DFT results

Zr3SeTe5 (space group P3m1) | HSE06+D3(BJ) | electronic DOS in a window of about ±0.4 eV centered on the Fermi energy: 0.154 states/eV per atom
rocksalt SSc, selenium atom occupying a sulfur lattice site, 1 in 16 | HSE | electronic DOS in a window of about ±0.4 eV centered on the Fermi energy: 0.444 states/eV per atom
NbSe2 (space group P6_3/mmc), lutetium atom occupying a niobium lattice site (site 2 of 2), 1 in 12 | HSE12 | electronic DOS in a window of about ±0.4 eV centered on the Fermi energy: 0.456 states/eV per atom
Co3Ni2Cu5 (space group P3m1), Fe substituting for Cu (site 1 of 5), 20% Fe | r²SCAN | electronic DOS in a window of about ±0.4 eV centered on the Fermi energy: 0.709 states/eV per atom | spin polarization near the Fermi level: -59.03 % | cell spin magnetic moment: 9.834 μ_B | largest single-site spin moment (m_max): 2.907 μ_B
Co4NiSi9W (space group R3m) | v2-sregTM | electronic DOS in a window of about ±0.4 eV centered on the Fermi energy: 0.316 states/eV per atom
B2Ta (space group P-3m1) | r²SCAN | electronic DOS in a window of about ±0.4 eV centered on the Fermi energy: 0.324 states/eV per atom
Al3Hf12Sn (space group P4/mmm) | r²SCAN+SOC | electronic DOS in a window of about ±0.4 eV centered on the Fermi energy: 0.817 states/eV per atom
AlMg6Zn (space group P3m1), neutral zinc on the magnesium site (site 2 of 2), 72-atom cell | r²SCAN+D4 | electronic DOS in a window of about ±0.4 eV centered on the Fermi energy: 0.364 states/eV per atom
AsCaCu (space group I4_1md), neutral copper on the arsenic site, 30-atom cell | HSE03 | electronic DOS in a window of about ±0.4 eV centered on the Fermi energy: 0.269 states/eV per atom
Ga3BNAs3 (space group P1), neutral As vacancy (next to 4 Ga), 32-atom cell | HSE | electronic DOS in a window of about ±0.4 eV centered on the Fermi energy: 0.142 states/eV per atom
C3MoNbTa4 (space group P3m1) | OFR2 | electronic DOS in a window of about ±0.4 eV centered on the Fermi energy: 0.342 states/eV per atom
Mn11Si5 (space group Pm-3m) | GGA-PBEsol (remark: doubtful) | electronic DOS in a window of about ±0.4 eV centered on the Fermi energy: 1.003 states/eV per atom | spin polarization near the Fermi level: 54.70 % | largest single-site spin moment (m_max): 2.182 μ_B
Ag2LaPd4 (space group I4/mmm), copper atom occupying a silver lattice site, 1 in 8 | HISS | electronic DOS in a window of about ±0.4 eV centered on the Fermi energy: 0.279 states/eV per atom
VW (space group Pm-3m), Zr substituting for V, 1 in 16 | HSE | electronic DOS in a window of about ±0.4 eV centered on the Fermi energy: 0.759 states/eV per atom
CsCl-type RuTi | rev-vdW-DF2 | electronic DOS in a window of about ±0.4 eV centered on the Fermi energy: 0.307 states/eV per atom
HfSb (space group P2_13), titanium atom occupying a hafnium lattice site, 1 in 16 | HSE | electronic DOS in a window of about ±0.4 eV centered on the Fermi energy: 0.350 states/eV per atom
Ag12Ga3Sn (space group P4/mmm), neutral silver on the gallium site (site 1 of 2), 32-atom cell | r²SCAN+SOC (remark: doubtful) | electronic DOS in a window of about ±0.4 eV centered on the Fermi energy: 0.322 states/eV per atom
CsCu4S3 (space group P4/mmm), nickel atom occupying a copper lattice site, 1 in 16 | GGA-PBEsol | electronic DOS in a window of about ±0.4 eV centered on the Fermi energy: 0.518 states/eV per atom | spin polarization near the Fermi level: -2.21 % | cell spin magnetic moment: 0.571 μ_B | largest single-site spin moment (m_max): 0.261 μ_B
CSiTi3 (space group Cmcm) | r²SCAN | electronic DOS in a window of about ±0.4 eV centered on the Fermi energy: 0.550 states/eV per atom
CGeSi2 (space group Pmm2) | r²SCAN-L | electronic DOS in a window of about ±0.4 eV centered on the Fermi energy: 0.088 states/eV per atom
P4Ru6Y (space group P-6m2), neutral phosphorus on the ruthenium site (11-fold site), 33-atom cell | LAK | electronic DOS in a window of about ±0.4 eV centered on the Fermi energy: 0.351 states/eV per atom
Ag4HfSc (space group P4/mmm), neutral scandium vacancy, 24-atom cell | GGA-PBEsol | electronic DOS in a window of about ±0.4 eV centered on the Fermi energy: 0.534 states/eV per atom
Ge5Si4Sn3 (space group Pm) | r²SCAN | electronic DOS in a window of about ±0.4 eV centered on the Fermi energy: 0.048 states/eV per atom
NiSb2 (space group Pa-3) | N12 | electronic DOS in a window of about ±0.4 eV centered on the Fermi energy: 0.415 states/eV per atom